First-principles data

r2SCAN+rVV10 on rescaled r2SCAN geometries run on TiTaN2 in I41/amd, F trapped at a vacancy of Ta, F next to 6 N and 2 Ta and 1 Ti, one Ti atom moved from its own site to a site of Ta (remark: not checked against measurements; the real crystal is probably full of vacancies, unlike this ideal one; the lone vacancy reconstructs, with one Ti atom moved from its own site to a site of Ta) finished: binding energy of interstitial F to the vacancy (positive if they attract, without zero-point energy) = 1.67 eV, binding energy of interstitial F to the vacancy (positive if they attract, with zero-point energy from r2SCAN) = 1.67 eV